ethylcyclopentadienyl on the Mo(110) surface, A = 1.75 nm² by r²SCAN+rVV10//rev-vdW-DF2 (remark: not checked against measurements) => average formation energy per adsorbed species at 4.0 per square nanometre, relative to CH<sub>4</sub> and H<sub>2</sub> in the gas phase 6.24 eV
ruthenium (0001) surface with adsorbed CH<sub>3</sub>O, A = 1.02 nm² by optB88-vdW//rev-vdW-DF2 => average formation energy per adsorbate at a coverage of 1.0 nm⁻², relative to gas-phase CH<sub>4</sub>, H<sub>2</sub>O and H<sub>2</sub> 0.28 eV, average formation energy per adsorbate at a coverage of 2.0 nm⁻², relative to gas-phase CH<sub>4</sub>, H<sub>2</sub>O and H<sub>2</sub> 0.31 eV, average formation energy per adsorbate at a coverage of 3.9 nm⁻², relative to gas-phase CH<sub>4</sub>, H<sub>2</sub>O and H<sub>2</sub> 0.38 eV, average formation energy per adsorbate at a coverage of 5.9 nm⁻², relative to gas-phase CH<sub>4</sub>, H<sub>2</sub>O and H<sub>2</sub> 0.45 eV, average formation energy per adsorbate at a coverage of 6.9 nm⁻², relative to gas-phase CH<sub>4</sub>, H<sub>2</sub>O and H<sub>2</sub> 0.46 eV, average formation energy per adsorbate at a coverage of 7.9 nm⁻², relative to gas-phase CH<sub>4</sub>, H<sub>2</sub>O and H<sub>2</sub> 0.51 eV
Si-terminated ZrSi<sub>2</sub>(021) surface with an adsorbed layer of atomic carbon (lattice constants c < a < b), A = 0.92 nm² by optB88-vdW//rev-vdW-DF2 (remark: not checked against measurements; the surface itself rearranges) => average formation energy per adsorbed species at 8.7 per square nanometre, relative to CH<sub>4</sub> and H<sub>2</sub> in the gas phase 1.85 eV, average formation energy per adsorbed species at 10.9 per square nanometre, relative to CH<sub>4</sub> and H<sub>2</sub> in the gas phase 1.90 eV, average formation energy per adsorbed species at 12.0 per square nanometre, relative to CH<sub>4</sub> and H<sub>2</sub> in the gas phase 2.05 eV
NH<sub>2</sub> adlayer on Al-terminated Al<sub>3</sub>Ti(110), A = 1.4 nm² by rev-vdW-DF2 (remark: not checked against measurements; the surface itself rearranges; at best metastable in rev-vdW-DF2; may be far too high, as forms that rebuild the surface were set aside) => average formation energy per adsorbed species at 14.3 per square nanometre, relative to NH<sub>3</sub> and H<sub>2</sub> in the gas phase -0.47 eV
adlayer of Cp on Si-terminated C54-TiSi2(111), A = 1.36 nm² by RPBE//rev-vdW-DF2 (remark: not checked against measurements; the surface itself rearranges) => average formation energy per adsorbed species at 0.7 per square nanometre, relative to CH<sub>4</sub> and H<sub>2</sub> in the gas phase 6.63 eV, average formation energy per adsorbed species at 5.1 per square nanometre, relative to CH<sub>4</sub> and H<sub>2</sub> in the gas phase 7.75 eV
(110) facet of CoAl, Al/Co-terminated, with adsorbed Al(CH<sub>3</sub>), A = 0.91 nm² by rev-vdW-DF2 (remark: not checked against measurements) => E<sub>f</sub> per adsorbate at 8.8 nm⁻² (average, referenced to Al(s), CH<sub>4</sub>(g) and H<sub>2</sub>(g)) -0.78 eV
rhodium (211) surface with adsorbed CH<sub>3</sub>O, A = 1.07 nm² by RPBE//rev-vdW-DF2 (remark: the surface itself rearranges) => average formation energy per adsorbate at a coverage of 10.3 nm⁻², relative to gas-phase CH<sub>4</sub>, H<sub>2</sub>O and H<sub>2</sub> 2.22 eV
an adlayer of atomic Si on Si-terminated NbSi2(10-12), 1.53 nm² cell by rev-vdW-DF2 (remark: not checked against measurements) => average formation energy per adsorbed species at 0.7 per square nanometre, relative to SiH<sub>4</sub> and H<sub>2</sub> in the gas phase -0.33 eV, average formation energy per adsorbed species at 7.8 per square nanometre, relative to SiH<sub>4</sub> and H<sub>2</sub> in the gas phase -0.33 eV, average formation energy per adsorbed species at 9.8 per square nanometre, relative to SiH<sub>4</sub> and H<sub>2</sub> in the gas phase -0.27 eV, average formation energy per adsorbed species at 11.7 per square nanometre, relative to SiH<sub>4</sub> and H<sub>2</sub> in the gas phase -0.22 eV, average formation energy per adsorbed species at 13.7 per square nanometre, relative to SiH<sub>4</sub> and H<sub>2</sub> in the gas phase -0.19 eV
an adlayer of atomic P on Al-terminated RuAl(100), 1.07 nm² cell by optB88-vdW//rev-vdW-DF2 (remark: not checked against measurements; at best metastable in rev-vdW-DF2) => average formation energy per adsorbed species at 14.9 per square nanometre, relative to PH<sub>3</sub> and H<sub>2</sub> in the gas phase -0.35 eV
(110) facet of CoSi<sub>2</sub>, Co/Si-terminated, with adsorbed CH, A = 1.21 nm² by r²SCAN+rVV10//rev-vdW-DF2 (remark: not checked against measurements) => average formation energy per adsorbed species at 0.8 per square nanometre, relative to CH<sub>4</sub> and H<sub>2</sub> in the gas phase 0.97 eV, average formation energy per adsorbed species at 2.5 per square nanometre, relative to CH<sub>4</sub> and H<sub>2</sub> in the gas phase 1.21 eV, average formation energy per adsorbed species at 4.9 per square nanometre, relative to CH<sub>4</sub> and H<sub>2</sub> in the gas phase 1.28 eV
adlayer of iPr-amd on Cu(111), 1.41 nm² cell, iPr-amd: N,N'-diisopropylacetamidinate by r²SCAN+rVV10//rev-vdW-DF2 (remark: not checked against measurements) => average formation energy per adsorbate at a coverage of 0.7 nm⁻², relative to gas-phase CH<sub>4</sub>, NH<sub>3</sub> and H<sub>2</sub> 6.56 eV, average formation energy per adsorbate at a coverage of 1.4 nm⁻², relative to gas-phase CH<sub>4</sub>, NH<sub>3</sub> and H<sub>2</sub> 6.53 eV, average formation energy per adsorbate at a coverage of 2.1 nm⁻², relative to gas-phase CH<sub>4</sub>, NH<sub>3</sub> and H<sub>2</sub> 7.03 eV
surface-bound NH<sub>2</sub> on the Ni-terminated (100) plane of delta-phase Ni<sub>2</sub>Si (unit-cell axes b < a < c), A = 1.05 nm² by rev-vdW-DF2 (remark: not checked against measurements; the surface itself rearranges) => average formation energy per adsorbed species at 11.5 per square nanometre, relative to NH<sub>3</sub> and H<sub>2</sub> in the gas phase -0.11 eV, average formation energy per adsorbed species at 14.3 per square nanometre, relative to NH<sub>3</sub> and H<sub>2</sub> in the gas phase 0.17 eV
atomic C adlayer on Al-terminated NiAl(100), A = 1.0 nm² by optB88-vdW//rev-vdW-DF2 (remark: not checked against measurements; the surface itself rearranges) => average formation energy per adsorbed species at 9.0 per square nanometre, relative to CH<sub>4</sub> and H<sub>2</sub> in the gas phase 1.59 eV
CH<sub>3</sub>O overlayer on the Al-terminated (110) face of γ-TiAl, A = 1.37 nm² by r²SCAN+rVV10//rev-vdW-DF2 (remark: not checked against measurements; the slab's lower magnetic state isn't used) => average formation energy per adsorbate at a coverage of 0.7 nm⁻², relative to gas-phase CH<sub>4</sub>, H<sub>2</sub>O and H<sub>2</sub> -0.15 eV, average formation energy per adsorbate at a coverage of 2.9 nm⁻², relative to gas-phase CH<sub>4</sub>, H<sub>2</sub>O and H<sub>2</sub> -0.27 eV, average formation energy per adsorbate at a coverage of 4.4 nm⁻², relative to gas-phase CH<sub>4</sub>, H<sub>2</sub>O and H<sub>2</sub> -0.25 eV, average formation energy per adsorbate at a coverage of 8.8 nm⁻², relative to gas-phase CH<sub>4</sub>, H<sub>2</sub>O and H<sub>2</sub> -0.09 eV
CH adlayer on Si-terminated RhSi(011), MnP structure type, axes chosen so that b < a < c, A = 1.58 nm² by r²SCAN+rVV10//rev-vdW-DF2 (remark: not checked against measurements; the surface itself rearranges) => average formation energy per adsorbed species at 2.5 per square nanometre, relative to CH<sub>4</sub> and H<sub>2</sub> in the gas phase 2.00 eV, average formation energy per adsorbed species at 5.1 per square nanometre, relative to CH<sub>4</sub> and H<sub>2</sub> in the gas phase 1.98 eV, average formation energy per adsorbed species at 7.6 per square nanometre, relative to CH<sub>4</sub> and H<sub>2</sub> in the gas phase 2.00 eV, average formation energy per adsorbed species at 10.1 per square nanometre, relative to CH<sub>4</sub> and H<sub>2</sub> in the gas phase 2.08 eV, average formation energy per adsorbed species at 10.7 per square nanometre, relative to CH<sub>4</sub> and H<sub>2</sub> in the gas phase 2.11 eV, average formation energy per adsorbed species at 11.4 per square nanometre, relative to CH<sub>4</sub> and H<sub>2</sub> in the gas phase 2.16 eV
tungsten (110) surface with adsorbed C<sub>2</sub>H<sub>5</sub>, A = 1.14 nm² by r²SCAN+rVV10//rev-vdW-DF2 (remark: a forced packing, past saturation) => average formation energy per adsorbed species at 9.7 per square nanometre, relative to CH<sub>4</sub> and H<sub>2</sub> in the gas phase 1.60 eV, average formation energy per adsorbed species at 10.5 per square nanometre, relative to CH<sub>4</sub> and H<sub>2</sub> in the gas phase 1.90 eV